amorphous SiO$_{2}$ surface carrying 4.1 × 10¹⁴ OH/cm², band of the Si-O stretch of O bonded to Hf and Si (mixed with the symmetric Hf-O stretch of O bonded to Hf and Si; the higher in wavenumber of 2 such; one mode per cell) at the reacting site after the step O-H* + O-HfBr3* → (O)2HfBr2* + HBr (earlier: HfBr4 binds at O-H and loses Br as HBr), in-plane cell area of 1.5 nm²
functional: DFT (PBEsol)
remark: one small patch, and a learned potential made the glass; the product may have lower forms
d$_{avg}$ of the bonds involved in the stretching mode: 1.628 angstrom

clean Si(001)-(2×1) surface, band of the symmetric C-H stretch of CH3 bonded to Ge (one mode per cell) at the reacting site after the step GeH3CH3(g) → GeH2CH3* + H* (at the two atoms of one dimer (bare Si and bare Si)), in-plane cell area of 2.4 nm²
functional: DFT (PBEsol)
remark: the product may have lower forms
d$_{avg}$ of the bonds involved in the stretching mode: 1.102 angstrom

clean Ru(0001), band of the N-H stretch of NH bonded to three Ru (one mode per cell) at the reacting site after the step NH2* → NH* + H* (earlier: NH2 is adsorbed alone), in-plane cell area of 1.0 nm²
functional: DFT (PBEsol)
remark: the product may have lower forms
d$_{avg}$ of the bonds involved in the stretching mode: 1.029 angstrom